DFT results

Formula	Symmetry	Theory	Result
rhombohedral Ti3W2B4C4	R-3m, #166	PBEsol	density 8.40 g/cm³; energy above competing phases 240 meV/atom; states at Fermi level 0.06 per eV per atom
tetragonal HfZrOsIn2	I4mm, #107	r2SCAN	density 10.99 g/cm³; cohesive energy 5.31 eV/atom; states at Fermi level 0.435 per eV per atom
monoclinic IrB2H	P2/c, #13	r2SCAN	density 8.32 g/cm³; energy above competing phases 188 meV/atom; cohesive energy 5.46 eV/atom; states at Fermi level 0.18 per eV per atom
rhombohedral MgNi7Si4O16	R-3m, #166	r²SCAN+U	density 5.10 g/cm³; energy above competing phases 7 meV/atom